Relaxed structures from a DFT study of these cases:
- a 2-atom Bi cluster on Ru(0001), with a full layer of H in fcc hollows
- a single Bi adatom on Ru(0001), with a full layer of H in fcc hollows
- a 3-atom Bi cluster on Ru(0001), with a full layer of H in fcc hollows
- a 4-atom Bi cluster on Ru(0001), with a full layer of H in fcc hollows
- a 5-atom Bi cluster on Ru(0001), with a full layer of H in fcc hollows
- a 6-atom Bi cluster on Ru(0001), with a full layer of H in fcc hollows

They can include metastable forms and reference structures, such as a clean host or a free molecule. Learned potentials proposed many of the starting structures, and made any amorphous part.

A slab (BiH16Ru64), relaxed in r2SCAN+rVV10 with the first 32 atoms held:
81
Lattice="10.788 0 0 -5.394 9.3427 0 0 0 25.9" pbc="T T F"
Ru -0.002 1.559 2
Ru 2.695 1.559 2
Ru 5.392 1.559 2
Ru 8.089 1.559 2
Ru -1.35 3.894 2
Ru 1.347 3.894 2
Ru 4.044 3.894 2
Ru 6.741 3.894 2
Ru -2.699 6.23 2
Ru -0.002 6.23 2
Ru 2.695 6.23 2
Ru 5.392 6.23 2
Ru -4.047 8.566 2
Ru -1.35 8.566 2
Ru 1.347 8.566 2
Ru 4.044 8.566 2
Ru 1.347 0.78 4.126
Ru 4.044 0.78 4.126
Ru 6.741 0.78 4.126
Ru 9.438 0.78 4.126
Ru -0.002 3.116 4.126
Ru 2.695 3.116 4.126
Ru 5.392 3.116 4.126
Ru 8.089 3.116 4.126
Ru -1.35 5.452 4.126
Ru 1.347 5.452 4.126
Ru 4.044 5.452 4.126
Ru 6.741 5.452 4.126
Ru -2.699 7.787 4.126
Ru -0.002 7.787 4.126
Ru 2.695 7.787 4.126
Ru 5.392 7.787 4.126
Ru 2.701 1.548 6.241
Ru 5.385 1.548 6.241
Ru 0.004 1.563 6.233
Ru 8.083 1.563 6.233
Ru -1.351 3.881 6.212
Ru 1.339 3.907 6.241
Ru 4.042 3.895 6.226
Ru 6.746 3.907 6.241
Ru -2.724 6.217 6.217
Ru 0.021 6.217 6.217
Ru 2.681 6.231 6.241
Ru 5.404 6.23 6.242
Ru -4.06 8.573 6.212
Ru -1.351 8.594 6.217
Ru 1.358 8.573 6.212
Ru 4.043 8.559 6.233
H -1.352 7.01 7.432
Ru 1.336 0.788 8.34
Ru 6.749 0.788 8.339
Ru 9.437 0.781 8.333
Ru -0.001 3.104 8.34
Ru 2.696 3.118 8.337
Ru 5.389 3.118 8.336
Ru 8.086 3.105 8.339
Ru 4.042 5.45 8.337
Ru 2.705 7.793 8.34
Ru 5.38 7.793 8.34
Ru 4.043 0.819 8.355
Ru -1.351 5.428 8.431
Ru 1.378 5.433 8.355
Ru 6.707 5.433 8.355
Ru -2.721 7.8 8.431
Ru 0.018 7.8 8.431
H 8.098 0.009 9.379
H 10.776 0.008 9.379
H 1.339 2.334 9.374
H 4.041 2.339 9.394
H 6.747 2.334 9.373
H 9.436 2.326 9.378
H -2.669 4.65 9.399
H -0.035 4.649 9.399
H 2.695 4.673 9.395
H 5.39 4.674 9.394
H 1.351 7.05 9.399
H 4.043 7.017 9.374
H -4.055 7.05 9.399
H -2.739 9.33 9.399
H 0.034 9.33 9.399
Bi -1.352 7.01 10.634

A slab (BiH16Ru64), relaxed in RPBE with the first 32 atoms held:
81
Lattice="10.788 0 0 -5.394 9.3427 0 0 0 25.9" pbc="T T F"
Ru -0.002 1.559 2
Ru 2.695 1.559 2
Ru 5.392 1.559 2
Ru 8.089 1.559 2
Ru -1.35 3.894 2
Ru 1.347 3.894 2
Ru 4.044 3.894 2
Ru 6.741 3.894 2
Ru -2.699 6.23 2
Ru -0.002 6.23 2
Ru 2.695 6.23 2
Ru 5.392 6.23 2
Ru -4.047 8.566 2
Ru -1.35 8.566 2
Ru 1.347 8.566 2
Ru 4.044 8.566 2
Ru 1.347 0.78 4.126
Ru 4.044 0.78 4.126
Ru 6.741 0.78 4.126
Ru 9.438 0.78 4.126
Ru -0.002 3.116 4.126
Ru 2.695 3.116 4.126
Ru 5.392 3.116 4.126
Ru 8.089 3.116 4.126
Ru -1.35 5.452 4.126
Ru 1.347 5.452 4.126
Ru 4.044 5.452 4.126
Ru 6.741 5.452 4.126
Ru -2.699 7.787 4.126
Ru -0.002 7.787 4.126
Ru 2.695 7.787 4.126
Ru 5.392 7.787 4.126
Ru 2.702 1.548 6.289
Ru 5.387 1.548 6.289
Ru 0.004 1.562 6.281
Ru 8.084 1.562 6.281
Ru -1.35 3.883 6.257
Ru 1.341 3.905 6.289
Ru 4.044 3.894 6.273
Ru 6.747 3.905 6.289
Ru -2.717 6.219 6.263
Ru 0.018 6.219 6.263
Ru 2.684 6.23 6.289
Ru 5.405 6.23 6.289
Ru -4.057 8.571 6.257
Ru -1.35 8.587 6.263
Ru 1.357 8.571 6.257
Ru 4.044 8.56 6.281
H -1.35 7.009 7.534
Ru 1.339 0.786 8.431
Ru 4.044 0.813 8.445
Ru 6.748 0.786 8.431
Ru 9.438 0.78 8.426
Ru 0 3.106 8.43
Ru 2.697 3.116 8.43
Ru 5.392 3.116 8.43
Ru 8.088 3.106 8.431
Ru 1.376 5.435 8.445
Ru 6.713 5.435 8.445
Ru 4.044 5.45 8.43
Ru 2.704 7.79 8.43
Ru 5.384 7.791 8.431
Ru -1.35 5.425 8.544
Ru -2.721 7.8 8.544
Ru 0.021 7.8 8.544
H 8.101 0.008 9.487
H 10.776 0.008 9.488
H 1.34 2.333 9.483
H 4.044 2.336 9.501
H 6.749 2.332 9.483
H 9.438 2.324 9.487
H -2.673 4.646 9.522
H -0.027 4.645 9.521
H 2.695 4.673 9.501
H 5.393 4.673 9.501
H -4.058 7.045 9.521
H 1.358 7.044 9.521
H 4.044 7.017 9.483
H -2.735 9.336 9.522
H 0.035 9.336 9.522
Bi -1.35 7.009 10.799

A slab (BiH16Ru64), relaxed in PBEsol with the first 32 atoms held:
81
Lattice="10.788 0 0 -5.394 9.3427 0 0 0 25.9" pbc="T T F"
Ru -0.002 1.559 2
Ru 2.695 1.559 2
Ru 5.392 1.559 2
Ru 8.089 1.559 2
Ru -1.35 3.894 2
Ru 1.347 3.894 2
Ru 4.044 3.894 2
Ru 6.741 3.894 2
Ru -2.699 6.23 2
Ru -0.002 6.23 2
Ru 2.695 6.23 2
Ru 5.392 6.23 2
Ru -4.047 8.566 2
Ru -1.35 8.566 2
Ru 1.347 8.566 2
Ru 4.044 8.566 2
Ru 1.347 0.78 4.126
Ru 4.044 0.78 4.126
Ru 6.741 0.78 4.126
Ru 9.438 0.78 4.126
Ru -0.002 3.116 4.126
Ru 2.695 3.116 4.126
Ru 5.392 3.116 4.126
Ru 8.089 3.116 4.126
Ru -1.35 5.452 4.126
Ru 1.347 5.452 4.126
Ru 4.044 5.452 4.126
Ru 6.741 5.452 4.126
Ru -2.699 7.787 4.126
Ru -0.002 7.787 4.126
Ru 2.695 7.787 4.126
Ru 5.392 7.787 4.126
Ru 2.702 1.548 6.232
Ru 5.386 1.548 6.232
Ru 0.004 1.562 6.225
Ru 8.084 1.562 6.225
Ru -1.35 3.88 6.206
Ru 1.342 3.905 6.232
Ru 4.044 3.894 6.219
Ru 6.747 3.905 6.232
Ru -2.724 6.215 6.212
Ru 0.024 6.215 6.212
Ru 2.684 6.229 6.233
Ru 5.405 6.23 6.233
Ru -4.06 8.573 6.206
Ru -1.35 8.595 6.212
Ru 1.36 8.573 6.206
Ru 4.044 8.559 6.225
H -1.35 7.008 7.41
Ru 1.339 0.787 8.326
Ru 4.044 0.816 8.346
Ru 6.749 0.787 8.326
Ru 9.438 0.78 8.32
Ru 0 3.105 8.326
Ru 2.697 3.116 8.324
Ru 5.392 3.116 8.325
Ru 8.088 3.105 8.326
Ru 1.378 5.433 8.346
Ru 6.71 5.433 8.346
Ru 4.044 5.45 8.324
Ru 2.705 7.791 8.326
Ru 5.383 7.791 8.326
Ru -1.35 5.423 8.405
Ru -2.723 7.801 8.404
Ru 0.023 7.801 8.404
H 8.098 0.007 9.364
H 10.778 0.007 9.364
H 1.341 2.334 9.36
H 4.044 2.345 9.379
H 6.747 2.334 9.36
H 9.438 2.327 9.364
H -2.674 4.651 9.387
H -0.025 4.651 9.387
H 2.702 4.669 9.379
H 5.386 4.669 9.379
H -4.054 7.04 9.387
H 1.354 7.04 9.387
H 4.044 7.015 9.36
H -2.729 9.334 9.387
H 0.03 9.334 9.387
Bi -1.349 7.009 10.604

A slab (Bi2H16Ru64), relaxed in r2SCAN+rVV10 with the first 32 atoms held:
82
Lattice="10.788 0 0 -5.394 9.3427 0 0 0 25.9" pbc="T T F"
Ru -0.002 1.559 2
Ru 2.695 1.559 2
Ru 5.392 1.559 2
Ru 8.089 1.559 2
Ru -1.35 3.894 2
Ru 1.347 3.894 2
Ru 4.044 3.894 2
Ru 6.741 3.894 2
Ru -2.699 6.23 2
Ru -0.002 6.23 2
Ru 2.695 6.23 2
Ru 5.392 6.23 2
Ru -4.047 8.566 2
Ru -1.35 8.566 2
Ru 1.347 8.566 2
Ru 4.044 8.566 2
Ru 1.347 0.78 4.126
Ru 4.044 0.78 4.126
Ru 6.741 0.78 4.126
Ru 9.438 0.78 4.126
Ru -0.002 3.116 4.126
Ru 2.695 3.116 4.126
Ru 5.392 3.116 4.126
Ru 8.089 3.116 4.126
Ru -1.35 5.452 4.126
Ru 1.347 5.452 4.126
Ru 4.044 5.452 4.126
Ru 6.741 5.452 4.126
Ru -2.699 7.787 4.126
Ru -0.002 7.787 4.126
Ru 2.695 7.787 4.126
Ru 5.392 7.787 4.126
Ru 8.089 1.541 6.249
Ru -0.011 1.555 6.238
Ru 2.695 1.562 6.232
Ru 5.401 1.555 6.238
Ru -1.344 3.905 6.232
Ru 1.352 3.889 6.215
Ru 4.036 3.889 6.215
Ru 6.732 3.904 6.232
Ru -2.699 6.234 6.248
Ru -0.012 6.217 6.225
Ru 2.695 6.203 6.225
Ru 5.402 6.217 6.226
Ru -4.039 8.57 6.213
Ru -1.36 8.57 6.213
Ru 1.338 8.596 6.221
Ru 4.051 8.596 6.221
H 1.373 7.012 7.465
H 4.015 7.01 7.465
Ru 1.356 0.792 8.333
Ru 4.034 0.792 8.332
Ru -0.007 3.105 8.328
Ru 2.694 3.104 8.335
Ru 5.396 3.105 8.328
Ru 8.089 3.118 8.328
Ru -1.384 5.434 8.343
Ru 6.774 5.434 8.342
Ru -2.699 7.803 8.335
Ru 6.736 0.822 8.352
Ru 9.442 0.822 8.352
Ru -0.032 7.81 8.413
Ru 5.421 7.809 8.413
Ru 1.321 5.418 8.458
Ru 4.069 5.418 8.459
Ru 2.695 7.815 8.516
H 0.044 0.012 9.384
H 2.695 0.002 9.387
H 5.345 0.011 9.385
H 8.089 0.036 9.407
H -1.34 2.347 9.387
H 1.353 2.323 9.373
H 4.036 2.323 9.373
H 6.728 2.347 9.387
H 0.011 4.633 9.405
H 2.695 4.639 9.415
H 5.378 4.632 9.407
H -2.699 4.678 9.403
H -4.005 7.053 9.379
H -1.394 7.053 9.379
Bi 1.116 6.933 10.7
Bi 4.272 6.933 10.7

A slab (Bi2H16Ru64, net moment 2.8 μB), relaxed in r2SCAN+rVV10 with the first 32 atoms held:
82
Lattice="10.788 0 0 -5.394 9.3427 0 0 0 25.9" pbc="T T F"
Ru -0.002 1.559 2
Ru 2.695 1.559 2
Ru 5.392 1.559 2
Ru 8.089 1.559 2
Ru -1.35 3.894 2
Ru 1.347 3.894 2
Ru 4.044 3.894 2
Ru 6.741 3.894 2
Ru -2.699 6.23 2
Ru -0.002 6.23 2
Ru 2.695 6.23 2
Ru 5.392 6.23 2
Ru -4.047 8.566 2
Ru -1.35 8.566 2
Ru 1.347 8.566 2
Ru 4.044 8.566 2
Ru 1.347 0.78 4.126
Ru 4.044 0.78 4.126
Ru 6.741 0.78 4.126
Ru 9.438 0.78 4.126
Ru -0.002 3.116 4.126
Ru 2.695 3.116 4.126
Ru 5.392 3.116 4.126
Ru 8.089 3.116 4.126
Ru -1.35 5.452 4.126
Ru 1.347 5.452 4.126
Ru 4.044 5.452 4.126
Ru 6.741 5.452 4.126
Ru -2.699 7.787 4.126
Ru -0.002 7.787 4.126
Ru 2.695 7.787 4.126
Ru 5.392 7.787 4.126
Ru 0.003 1.562 6.226
Ru 2.701 1.55 6.237
Ru 5.387 1.55 6.237
Ru 8.085 1.562 6.226
Ru -1.35 3.887 6.235
Ru 1.342 3.903 6.237
Ru 4.044 3.894 6.227
Ru 6.745 3.903 6.237
Ru -2.723 6.216 6.214
Ru 0.023 6.216 6.214
Ru 2.685 6.23 6.238
Ru 5.402 6.23 6.238
Ru -4.053 8.569 6.235
Ru -1.35 8.594 6.214
Ru 1.353 8.569 6.235
Ru 4.044 8.56 6.226
H -1.35 7.009 7.435
Ru 1.338 0.794 8.341
Ru 4.044 0.821 8.348
Ru 6.749 0.794 8.341
Ru 9.438 0.78 8.329
Ru 0.006 3.101 8.341
Ru 2.693 3.115 8.337
Ru 5.394 3.115 8.337
Ru 8.081 3.101 8.341
Ru 1.383 5.431 8.348
Ru 6.705 5.431 8.348
Ru 4.044 5.454 8.337
Ru 2.712 7.788 8.341
Ru 5.376 7.788 8.341
Ru -1.35 5.417 8.421
Ru -2.728 7.804 8.421
Ru 0.028 7.804 8.421
H 2.654 0.016 9.384
H 5.434 0.016 9.384
H 8.096 0.005 9.373
H 10.78 0.005 9.373
H 1.342 2.335 9.386
H 4.044 2.341 9.39
H 6.745 2.335 9.386
H 9.438 2.33 9.373
H -0.01 4.63 9.384
H 8.098 4.63 9.384
H 2.699 4.671 9.39
H 5.389 4.671 9.39
H 1.38 7.037 9.384
H 4.044 7.014 9.386
H 6.708 7.037 9.384
Bi -1.351 7.008 10.642
Bi -1.344 7.016 13.492

A slab (Bi2H16Ru64), relaxed in RPBE with the first 32 atoms held:
82
Lattice="10.788 0 0 -5.394 9.3427 0 0 0 25.9" pbc="T T F"
Ru -0.002 1.559 2
Ru 2.695 1.559 2
Ru 5.392 1.559 2
Ru 8.089 1.559 2
Ru -1.35 3.894 2
Ru 1.347 3.894 2
Ru 4.044 3.894 2
Ru 6.741 3.894 2
Ru -2.699 6.23 2
Ru -0.002 6.23 2
Ru 2.695 6.23 2
Ru 5.392 6.23 2
Ru -4.047 8.566 2
Ru -1.35 8.566 2
Ru 1.347 8.566 2
Ru 4.044 8.566 2
Ru 1.347 0.78 4.126
Ru 4.044 0.78 4.126
Ru 6.741 0.78 4.126
Ru 9.438 0.78 4.126
Ru -0.002 3.116 4.126
Ru 2.695 3.116 4.126
Ru 5.392 3.116 4.126
Ru 8.089 3.116 4.126
Ru -1.35 5.452 4.126
Ru 1.347 5.452 4.126
Ru 4.044 5.452 4.126
Ru 6.741 5.452 4.126
Ru -2.699 7.787 4.126
Ru -0.002 7.787 4.126
Ru 2.695 7.787 4.126
Ru 5.392 7.787 4.126
Ru 8.089 1.542 6.297
Ru -0.01 1.555 6.286
Ru 2.695 1.562 6.28
Ru 5.401 1.555 6.286
Ru -1.344 3.903 6.278
Ru 1.352 3.89 6.259
Ru 4.038 3.89 6.259
Ru 6.734 3.903 6.278
Ru -2.699 6.233 6.297
Ru -0.009 6.219 6.274
Ru 2.695 6.205 6.275
Ru 5.4 6.219 6.274
Ru -4.039 8.569 6.259
Ru -1.358 8.569 6.259
Ru 1.339 8.591 6.268
Ru 4.051 8.591 6.268
H 1.379 7.01 7.555
H 4.011 7.009 7.555
Ru 1.354 0.791 8.424
Ru 4.037 0.791 8.424
Ru 6.737 0.816 8.442
Ru 9.441 0.816 8.442
Ru -0.004 3.108 8.417
Ru 2.695 3.111 8.423
Ru 5.395 3.108 8.417
Ru 8.089 3.118 8.424
Ru -1.38 5.436 8.434
Ru 6.771 5.436 8.434
Ru -2.699 7.799 8.424
Ru -0.032 7.81 8.519
Ru 5.423 7.81 8.518
Ru 1.324 5.416 8.572
Ru 4.067 5.416 8.572
Ru 2.695 7.821 8.636
H 0.045 0.016 9.505
H 2.695 0.004 9.491
H 5.345 0.016 9.506
H 8.089 0.044 9.538
H -1.339 2.348 9.492
H 1.353 2.321 9.479
H 4.038 2.322 9.479
H 6.729 2.348 9.492
H 0.006 4.628 9.528
H 5.385 4.628 9.528
H -2.698 4.676 9.509
H -3.998 7.051 9.499
H -1.399 7.051 9.499
H 2.695 4.636 9.55
Bi 1.102 6.929 10.866
Bi 4.289 6.929 10.866

A slab (Bi2H16Ru64), relaxed in PBEsol with the first 32 atoms held:
82
Lattice="10.788 0 0 -5.394 9.3427 0 0 0 25.9" pbc="T T F"
Ru -0.002 1.559 2
Ru 2.695 1.559 2
Ru 5.392 1.559 2
Ru 8.089 1.559 2
Ru -1.35 3.894 2
Ru 1.347 3.894 2
Ru 4.044 3.894 2
Ru 6.741 3.894 2
Ru -2.699 6.23 2
Ru -0.002 6.23 2
Ru 2.695 6.23 2
Ru 5.392 6.23 2
Ru -4.047 8.566 2
Ru -1.35 8.566 2
Ru 1.347 8.566 2
Ru 4.044 8.566 2
Ru 1.347 0.78 4.126
Ru 4.044 0.78 4.126
Ru 6.741 0.78 4.126
Ru 9.438 0.78 4.126
Ru -0.002 3.116 4.126
Ru 2.695 3.116 4.126
Ru 5.392 3.116 4.126
Ru 8.089 3.116 4.126
Ru -1.35 5.452 4.126
Ru 1.347 5.452 4.126
Ru 4.044 5.452 4.126
Ru 6.741 5.452 4.126
Ru -2.699 7.787 4.126
Ru -0.002 7.787 4.126
Ru 2.695 7.787 4.126
Ru 5.392 7.787 4.126
Ru 8.089 1.542 6.239
Ru -0.01 1.555 6.229
Ru 2.695 1.562 6.224
Ru 5.401 1.555 6.229
Ru -1.344 3.903 6.225
Ru 1.352 3.886 6.208
Ru 4.039 3.886 6.208
Ru 6.735 3.904 6.225
Ru -2.699 6.231 6.239
Ru -0.014 6.216 6.22
Ru 2.695 6.202 6.222
Ru 5.405 6.216 6.22
Ru -4.037 8.569 6.207
Ru -1.36 8.57 6.207
Ru 1.339 8.597 6.215
Ru 4.052 8.597 6.215
H 1.371 7.013 7.442
H 4.02 7.013 7.442
Ru 1.354 0.79 8.32
Ru 4.037 0.79 8.32
Ru 6.737 0.819 8.341
Ru 9.442 0.819 8.341
Ru -0.004 3.105 8.318
Ru 2.696 3.105 8.322
Ru 5.396 3.105 8.317
Ru 8.09 3.117 8.32
Ru -1.381 5.436 8.336
Ru 6.771 5.436 8.337
Ru -2.698 7.798 8.322
Ru 1.324 5.412 8.43
Ru 4.066 5.412 8.429
Ru -0.034 7.811 8.393
Ru 5.425 7.811 8.393
Ru 2.696 7.818 8.489
H 0.038 0.016 9.377
H 2.695 0.002 9.368
H 5.353 0.016 9.377
H 8.089 0.039 9.401
H 1.353 2.325 9.36
H 4.038 2.325 9.36
H -1.34 2.351 9.373
H 6.731 2.351 9.373
H 0.001 4.634 9.394
H 2.695 4.641 9.406
H 5.39 4.634 9.393
H 8.09 4.67 9.388
H -4.006 7.043 9.373
H -1.391 7.043 9.373
Bi 1.124 6.928 10.673
Bi 4.268 6.928 10.672

A slab (Bi2H16Ru64, net moment 1.6 μB), relaxed in RPBE with the first 32 atoms held:
82
Lattice="10.788 0 0 -5.394 9.3427 0 0 0 25.9" pbc="T T F"
Ru -0.002 1.559 2
Ru 2.695 1.559 2
Ru 5.392 1.559 2
Ru 8.089 1.559 2
Ru -1.35 3.894 2
Ru 1.347 3.894 2
Ru 4.044 3.894 2
Ru 6.741 3.894 2
Ru -2.699 6.23 2
Ru -0.002 6.23 2
Ru 2.695 6.23 2
Ru 5.392 6.23 2
Ru -4.047 8.566 2
Ru -1.35 8.566 2
Ru 1.347 8.566 2
Ru 4.044 8.566 2
Ru 1.347 0.78 4.126
Ru 4.044 0.78 4.126
Ru 6.741 0.78 4.126
Ru 9.438 0.78 4.126
Ru -0.002 3.116 4.126
Ru 2.695 3.116 4.126
Ru 5.392 3.116 4.126
Ru 8.089 3.116 4.126
Ru -1.35 5.452 4.126
Ru 1.347 5.452 4.126
Ru 4.044 5.452 4.126
Ru 6.741 5.452 4.126
Ru -2.699 7.787 4.126
Ru -0.002 7.787 4.126
Ru 2.695 7.787 4.126
Ru 5.392 7.787 4.126
Ru 0.002 1.561 6.275
Ru 2.7 1.552 6.285
Ru 5.387 1.552 6.285
Ru 8.086 1.561 6.275
Ru -1.35 3.891 6.283
Ru 1.343 3.902 6.285
Ru 4.044 3.894 6.274
Ru 6.744 3.902 6.285
Ru -2.717 6.22 6.255
Ru 0.017 6.22 6.255
Ru 2.687 6.229 6.285
Ru 5.401 6.229 6.285
Ru -4.05 8.567 6.283
Ru -1.35 8.587 6.255
Ru 1.349 8.567 6.283
Ru 4.044 8.562 6.275
H -1.35 7.009 7.524
Ru 1.34 0.792 8.433
Ru 4.044 0.814 8.437
Ru 6.747 0.792 8.433
Ru 9.438 0.78 8.424
Ru 0.005 3.105 8.433
Ru 2.694 3.115 8.431
Ru 5.394 3.115 8.431
Ru 8.082 3.105 8.433
Ru 1.376 5.435 8.437
Ru 6.712 5.435 8.437
Ru 4.044 5.453 8.431
Ru 2.708 7.787 8.433
Ru 5.379 7.787 8.433
Ru -1.35 5.418 8.533
Ru -2.728 7.804 8.534
Ru 0.027 7.804 8.534
H 2.654 0.015 9.509
H 5.433 0.015 9.509
H 8.097 0.006 9.483
H 10.779 0.006 9.484
H 1.343 2.335 9.494
H 4.044 2.339 9.496
H 6.744 2.335 9.494
H 9.438 2.329 9.484
H -0.01 4.631 9.508
H 8.098 4.631 9.508
H 2.696 4.672 9.496
H 5.391 4.672 9.496
H 1.379 7.037 9.509
H 4.044 7.013 9.494
H 6.709 7.037 9.508
Bi -1.351 7.008 10.83
Bi -1.344 7.025 13.696

A slab (Bi2H16Ru64, net moment 1.4 μB), relaxed in PBEsol with the first 32 atoms held:
82
Lattice="10.788 0 0 -5.394 9.3427 0 0 0 25.9" pbc="T T F"
Ru -0.002 1.559 2
Ru 2.695 1.559 2
Ru 5.392 1.559 2
Ru 8.089 1.559 2
Ru -1.35 3.894 2
Ru 1.347 3.894 2
Ru 4.044 3.894 2
Ru 6.741 3.894 2
Ru -2.699 6.23 2
Ru -0.002 6.23 2
Ru 2.695 6.23 2
Ru 5.392 6.23 2
Ru -4.047 8.566 2
Ru -1.35 8.566 2
Ru 1.347 8.566 2
Ru 4.044 8.566 2
Ru 1.347 0.78 4.126
Ru 4.044 0.78 4.126
Ru 6.741 0.78 4.126
Ru 9.438 0.78 4.126
Ru -0.002 3.116 4.126
Ru 2.695 3.116 4.126
Ru 5.392 3.116 4.126
Ru 8.089 3.116 4.126
Ru -1.35 5.452 4.126
Ru 1.347 5.452 4.126
Ru 4.044 5.452 4.126
Ru 6.741 5.452 4.126
Ru -2.699 7.787 4.126
Ru -0.002 7.787 4.126
Ru 2.695 7.787 4.126
Ru 5.392 7.787 4.126
Ru 0.002 1.561 6.22
Ru 2.7 1.552 6.229
Ru 5.387 1.552 6.229
Ru 8.086 1.561 6.22
Ru -1.35 3.887 6.226
Ru 1.344 3.902 6.229
Ru 4.044 3.894 6.22
Ru 6.744 3.902 6.229
Ru -2.722 6.216 6.207
Ru 0.022 6.216 6.207
Ru 2.687 6.229 6.229
Ru 5.401 6.229 6.229
Ru -4.054 8.569 6.226
Ru -1.35 8.593 6.207
Ru 1.353 8.569 6.226
Ru 4.044 8.562 6.22
H -1.35 7.009 7.419
Ru 1.34 0.792 8.328
Ru 4.044 0.817 8.336
Ru 6.748 0.792 8.327
Ru 9.438 0.78 8.318
Ru 0.005 3.104 8.327
Ru 2.694 3.115 8.325
Ru 5.394 3.115 8.325
Ru 8.082 3.104 8.327
Ru 1.378 5.433 8.336
Ru 6.709 5.433 8.336
Ru 4.044 5.453 8.325
Ru 2.709 7.787 8.328
Ru 5.378 7.787 8.328
Ru -1.35 5.411 8.399
Ru -2.734 7.808 8.399
Ru 0.033 7.808 8.399
H 2.66 0.014 9.377
H 5.428 0.014 9.377
H 8.096 0.006 9.36
H 10.78 0.005 9.36
H 1.343 2.335 9.37
H 4.044 2.344 9.375
H 6.744 2.335 9.37
H 9.438 2.33 9.359
H -0.009 4.636 9.377
H 8.096 4.636 9.377
H 2.701 4.67 9.375
H 5.386 4.67 9.375
H 1.375 7.033 9.377
H 4.044 7.013 9.37
H 6.712 7.033 9.377
Bi -1.35 7.009 10.639
Bi -1.343 7.013 13.415

A slab (Bi3H16Ru64), relaxed in r2SCAN+rVV10 with the first 32 atoms held:
83
Lattice="10.788 0 0 -5.394 9.3427 0 0 0 25.9" pbc="T T F"
Ru -0.002 1.559 2
Ru 2.695 1.559 2
Ru 5.392 1.559 2
Ru 8.089 1.559 2
Ru -1.35 3.894 2
Ru 1.347 3.894 2
Ru 4.044 3.894 2
Ru 6.741 3.894 2
Ru -2.699 6.23 2
Ru -0.002 6.23 2
Ru 2.695 6.23 2
Ru 5.392 6.23 2
Ru -4.047 8.566 2
Ru -1.35 8.566 2
Ru 1.347 8.566 2
Ru 4.044 8.566 2
Ru 1.347 0.78 4.126
Ru 4.044 0.78 4.126
Ru 6.741 0.78 4.126
Ru 9.438 0.78 4.126
Ru -0.002 3.116 4.126
Ru 2.695 3.116 4.126
Ru 5.392 3.116 4.126
Ru 8.089 3.116 4.126
Ru -1.35 5.452 4.126
Ru 1.347 5.452 4.126
Ru 4.044 5.452 4.126
Ru 6.741 5.452 4.126
Ru -2.699 7.787 4.126
Ru -0.002 7.787 4.126
Ru 2.695 7.787 4.126
Ru 5.392 7.787 4.126
Ru 2.695 1.55 6.204
Ru 8.089 1.543 6.238
Ru -0.005 1.56 6.241
Ru 5.395 1.56 6.241
Ru -1.336 3.903 6.238
Ru 1.333 3.884 6.225
Ru 4.058 3.884 6.226
Ru 6.727 3.902 6.239
Ru -2.699 6.227 6.242
Ru -0.018 6.223 6.226
Ru 2.695 6.23 6.249
Ru 5.408 6.223 6.226
Ru -4.04 8.57 6.204
Ru -1.358 8.57 6.204
Ru 1.345 8.583 6.226
Ru 4.046 8.583 6.225
H 2.695 4.719 7.519
H 1.386 6.986 7.519
H 4.004 6.986 7.519
Ru 1.355 0.775 8.329
Ru 4.035 0.775 8.329
Ru 6.736 0.821 8.337
Ru 9.442 0.821 8.337
Ru -0.034 3.092 8.337
Ru 5.425 3.092 8.337
Ru 8.089 3.116 8.329
Ru -1.387 5.435 8.338
Ru 6.778 5.435 8.337
Ru -2.699 7.797 8.329
Ru 2.695 3.068 8.382
Ru -0.044 7.811 8.382
Ru 5.434 7.811 8.382
Ru 1.299 5.424 8.584
Ru 4.092 5.424 8.584
Ru 2.695 7.843 8.584
H 0.067 0.037 9.374
H 2.695 0.002 9.39
H 5.324 0.037 9.374
H 8.089 0.071 9.423
H -1.347 2.336 9.398
H 1.35 2.261 9.374
H 4.04 2.26 9.374
H 6.737 2.336 9.398
H -0.061 4.638 9.423
H 5.452 4.638 9.423
H -2.699 4.677 9.398
H -3.983 7.05 9.374
H -1.415 7.051 9.374
Bi 2.695 4.354 10.758
Bi 1.07 7.168 10.758
Bi 4.32 7.168 10.758
